a C dangling bond with three Si back-bonds where B replaces the C, near an Al2O3/4H-SiC(0001) interface (1.1 Å into the 4H-SiC from interface 2, the C face, (000-1), of 4H-SiC against Al2O3) was studied in HSE06 (remark: one site in one model; this method missed its lab check), where its Fermi-contact term A_iso for B-11, atom of highest spin density, q = -1 equals 109.6 MHz.